PBEsol run on wurtzite ZnO with lanthanum substituted on 4.17% of cation sites and a compensating cation-vacancy concentration of 2.08% of cation sites, cell and ions relaxed to zero stress, single Zn₄₅La₂O₄₈ SQS cell (remark: not checked against measurements) finished: ε⊥^S (static, E ⊥ c) = 11.36, static relative permittivity εr along c at constant strain = 11.80
PBEsol run on vacancy-compensated Zn-doped wurtzite Al₀.₇₅Sc₀.₂₅N (Zn on 6.25% of cation sites, vacancies on 2.08% of N sites), cell and ions relaxed to zero stress, single Al₃₃Sc₁₂Zn₃N₄₇ SQS cell finished: ε⊥^S (static, E ⊥ c) = 9.76, static relative permittivity εr along c at constant strain = 12.52
PBEsol run on wurtzite-type ZnS, under no external stress (remark: not checked against measurements) finished: ε⊥^S (static, E ⊥ c) = 8.66, static relative permittivity εr along c at constant strain = 9.20, εxx^∞ (x ⊥ c) = 5.98, extraordinary component of the high-frequency dielectric tensor, E ∥ c = 6.11
PBEsol run on Sc-doped wurtzite AlN with Sc on 16.7% of cation sites, (0001)-oriented film at 0% biaxial strain, single Al₄₀Sc₈N₄₈ special quasirandom structure (remark: not checked against measurements) finished: ε⊥^S (static, E ⊥ c) = 9.14, static relative permittivity εr along c at constant strain = 11.66
r2SCAN run on wurtzite Al₀.₆₇Sc₀.₃₃N with germanium substituted on 18.8% of cation sites and a compensating cation-vacancy concentration of 6.25% of cation sites, cell and ions relaxed to zero stress, single Al₂₀Sc₁₆Ge₉N₄₈ SQS cell finished: ε⊥^S (static, E ⊥ c) = 10.19, static relative permittivity εr along c at constant strain = 15.78
r2SCAN+rVV10 run on Lu-doped wurtzite GaN with Lu on 16.7% of cation sites, (0001)-oriented film at -3% biaxial strain, single Ga₄₀Lu₈N₄₈ special quasirandom structure (remark: not checked against measurements) finished: ε⊥^S (static, E ⊥ c) = 9.55, static relative permittivity εr along c at constant strain = 10.93
r2SCAN run on B-doped wurtzite GaN with B on 16.7% of cation sites, (0001)-oriented film at +1% biaxial strain, single Ga₄₀B₈N₄₈ special quasirandom structure (remark: not checked against measurements; linear only in small fields) finished: ε⊥^S (static, E ⊥ c) = 10.70, static relative permittivity εr along c at constant strain = 12.14
r2SCAN run on wurtzite AlN with Gd on 33.3% of the cation sites, (0001) film at +3% biaxial strain, one quasi-random Al32Gd16N48 cell (remark: not checked against measurements) finished: ε⊥^S (static, E ⊥ c) = 11.80, static relative permittivity εr along c at constant strain = 15.31
HSE06 run on Y-doped wurtzite Al₀.₇₅Sc₀.₂₅N with Y on 2.08% of cation sites, cell and ions relaxed to zero stress, single Al₃₅Sc₁₂YN₄₈ SQS cell finished: ε⊥^S (static, E ⊥ c) = 9.05, static relative permittivity εr along c at constant strain = 12.08
HSE06 run on wurtzite ZnO with Cd on 41.7% of the cation sites, stress-free, one quasi-random Zn28Cd20O48 cell (remark: not checked against measurements) finished: ε⊥^S (static, E ⊥ c) = 8.99, static relative permittivity εr along c at constant strain = 9.97
r2SCAN run on Sc-doped wurtzite GaN with Sc on 20.8% of cation sites, cell and ions relaxed to zero stress, single Ga₃₈Sc₁₀N₄₈ SQS cell (remark: not checked against measurements) finished: ε⊥^S (static, E ⊥ c) = 10.34, static relative permittivity εr along c at constant strain = 12.10
LDA run on wurtzite-type Al₀.₇₅Sc₀.₂₅N doped with magnesium on 2.08% of the cation sites and oxygen on 2.08% of the anion sites, cell and ions relaxed to zero stress, single Al₃₅Sc₁₂MgN₄₇O SQS cell finished: ε⊥^S (static, E ⊥ c) = 9.39, static relative permittivity εr along c at constant strain = 12.63
PBEsol run on Sc-doped wurtzite AlN with Sc on 8.33% of cation sites, (0001)-oriented film at +2% biaxial strain, single Al₄₄Sc₄N₄₈ special quasirandom structure (remark: not checked against measurements) finished: ε⊥^S (static, E ⊥ c) = 9.05, static relative permittivity εr along c at constant strain = 11.46
LDA run on vacancy-compensated Zn-doped wurtzite Al₀.₇₅Sc₀.₂₅N (Zn on 18.8% of cation sites, vacancies on 6.25% of N sites), cell and ions relaxed to zero stress, single Al₂₇Sc₁₂Zn₉N₄₅ SQS cell finished: ε⊥^S (static, E ⊥ c) = 9.61, static relative permittivity εr along c at constant strain = 13.94
LDA run on In-doped wurtzite AlN with In on 33.3% of cation sites, (0001)-oriented film at 0% biaxial strain, single Al₃₂In₁₆N₄₈ special quasirandom structure (remark: not checked against measurements) finished: ε⊥^S (static, E ⊥ c) = 9.40, static relative permittivity εr along c at constant strain = 10.75
LDA run on Al-doped wurtzite Ga₀.₇₅Sc₀.₂₅N with Al on 16.7% of cation sites, cell and ions relaxed to zero stress, single Ga₂₈Sc₁₂Al₈N₄₈ SQS cell (remark: not checked against measurements) finished: ε⊥^S (static, E ⊥ c) = 10.38, static relative permittivity εr along c at constant strain = 12.77